{"formula": "orthorhombic Pd8AuIn2", "sg": "No. 71", "case": "(001) surface, 12.0 Å thick", "xc": "HSE06", "calculated band gap E_g [eV]": 0.00}
{"formula": "W4MoSi10", "sg": "C2/m", "xc": "r²SCAN", "formation enthalpy [eV atom⁻¹]": -0.34}
{"formula": "monoclinic TaSnPt2Se8", "sg": "No. 6", "case": "2D form, layer count 2", "xc": "optPBE-vdW", "cleavage energy E_cl [J/m²]": 0.33}
{"formula": "monoclinic K2YScTe4", "sg": "No. 10", "case": "I dopant on a Te site (I_Te) (next to 3 K, 1 Sc and 2 Y), sublattice concentration 1/16", "xc": "r²SCAN", "calculated widest band gap in the vicinity of the Fermi level [eV]": 1.480, "calculated electronic gap between occupied and empty levels [eV]": 0.000}
{"formula": "Fe2Co2Pd", "sg": "I4/mmm", "xc": "r²SCAN", "DOS within ~0.2 eV of E_F [states/eV per atom]": 0.579, "spin polarization near the Fermi level [%]": -60.48, "polycrystalline shear modulus in the Voigt-Reuss-Hill approximation [GPa]": 87.71, "E_VRH [GPa]": 227.6, "single-crystal elastic constant C11 [GPa]": 267.8, "single-crystal elastic constant C12 [GPa]": 136.3}
{"formula": "rhombohedral ordered GaP0.875As0.125", "sg": "No. 146", "case": "neutral As antisite on the Ga site (As_Ga) (site 3 of 4), 32-atom cell, chemical potentials of the pure elements", "xc": "PET-OMat-S+D3(BJ) (machine-learned potential)", "E_f [eV]": 1.42}
{"formula": "cubic CrAl12", "sg": "No. 204", "case": "(001) surface, 7.5 Å thick", "xc": "LDA+SOC", "remark": "doubtful: it includes the strain energy of another functional's geometry", "surface formation energy [J/m²]": 1.34}
{"formula": "tetragonal MgY2Al", "sg": "No. 123", "case": "neutral Y antisite on the Al site (Y_Al), 32-atom supercell", "xc": "r2SCAN+D3(BJ)+SOC", "DOS within ~0.4 eV of E_F [states/eV per atom]": 0.793}